First-principles data

GGA-PBEsol predicts that a neutral Sr interstitial in SrAg3Ga2 in P6/mmm (36-atom cell, from the pure elements) has an energy of formation of 1.9 eV. r²SCAN gives Bi substituting for Si (next to 2 Co, 2 Ni and 1 Si) in Hf2CoNi3Si4 in P-4m2 (12.5% Bi) an average DOS within approximately ±0.4 eV of the Fermi level of 0.449 states/eV per atom, a spin polarisation in the vicinity of the Fermi level of -0.23 %, a total spin magnetic moment of the cell of 2.118 μ_B and a largest on-site spin moment of 0.953 μ_B. HSE predicts that a (010)-oriented orthorhombic FeNi5 surface in #65 (5.2 Å thin film) has a largest on-site spin moment of 3.214 μ_B. HSE predicts that orthorhombic HfTiZrNi4Si4 in #44 has a K0 of 186 GPa. MS2 gives β-PbO2 in #136 a computed band gap of 0.0 eV. Experiment gives it an optical gap of 1.7 eV (β). HSE predicts that orthorhombic Ag3PTe4 in #31 has a computed band gap of 0.7 eV. EV93 gives a (010)-oriented monoclinic In2B2As3Sb surface in #8 (7.4 Å thin film) a VBM depth below vacuum of 4.2 eV. HSE gives a (10-10)-oriented trigonal Zn2Al7 surface in #162 (16.9 Å thin film) a work function of 4.0 eV. r²SCAN-L gives Pt2Ni2CuRu3 in I4mm (remark: doubtful: it includes the strain energy of another functional's geometry) a formation enthalpy of 0.1 eV per atom. DFT-LDA predicts that tetragonal VGeO4 in #109 (remark: doubtful: it includes the strain energy of another functional's geometry) has an alloy formation enthalpy from the P42/mnm parent compounds GeO2 and VO2 of 48.78 meV per atom. EAM (force field) predicts that a (101)-oriented tetragonal Fe2Pt3Ni surface in #123 (10.4 Å thin film) has a surface formation energy of 2.7 J m⁻². HISS gives a (110)-oriented cubic Mn2As surface in #216 (3.9 Å thin film) (remark: doubtful) a work function of 3.7 eV. HSE predicts that the (001) surface of Ti3VC3 in Cmcm (4.3 Å film) has a work function of 4.0 eV. r²SCAN+rVV10 predicts that a substitutional vanadium impurity at the nickel site in trirutile-type NiTa2O6 (site fraction 1/4) has a substitutional energy of -2.5 eV. DFT-LDA gives a (010)-oriented monoclinic NbRh surface in #11 (6.8 Å thin film) an average DOS within approximately ±0.2 eV of the Fermi level of 1.289 states/eV per atom. GW (G0W0 from r²SCAN) gives monoclinic Ga7SeN8 in #8 (intermediate pair) a computed largest eigenvalue gap in the neighborhood of the Fermi level of 2.028 eV and a computed highest occupied to lowest unoccupied eigenvalue gap of 2.028 eV. PET-OMAD-S (machine-learned potential) gives a neutral Ni vacancy (site 1 of 3) in NbNi7 in P-6m2 (24-atom cell, Nb-rich) an energy of formation of 1.6 eV. r²SCAN gives a (110)-oriented orthorhombic IrCuAl2 surface in #67 (6.4 Å thin film) a surface formation energy of 1.8 J m⁻². GGA-PBEsol predicts that Ga2Al6N4Sb3As in Cm has a cell volume per atom of 18 Å3/atom. HSE predicts that a neutral carbon vacancy (V(C)) (next to 6 Zr) in trigonal ordered Hf0.5Zr0.5C in #164 (36-atom supercell, referenced to the pure elements) (remark: doubtful: it includes the strain energy of another functional's geometry) has an energy of formation of 0.7 eV. HISS predicts that tetragonal RuRh2 in #139 has a computed band gap of 0.0 eV. r²SCAN predicts that a substitutional germanium impurity at the arsenic site (Ge(As)) in rhombohedral BaTa2As2O11 in #166 (12.5% Ge-doped) (remark: doubtful: the cell's symmetry or starting geometry may have kept it from a lower structure) has an average bond length at the dopant site (4 nearest neighbors) of 1.742 Å. r²SCAN+D3(BJ) gives a neutral Se vacancy (site 4 of 4) in Ga3AlSe4 in P63mc (48-atom cell, from the pure elements) an energy of formation of 3.3 eV. r²SCAN predicts that a substitutional antimony impurity at the sulfur site (Sb(S)) (site 3 of 3) in monoclinic Rb2Ag4S3 in #12 (site fraction 1/12) has a substitutional energy of 1.9 eV.